| Formula | Case | Functional | Theoretical E$_g$ [eV] | experimental value |
|---|---|---|---|---|
| B1 magnesia | [111] axis strained uniaxially by -2.4% | PBE0@PBE | 7.60 | unstrained MgO (Fm-3m): band gap = 7.6 eV |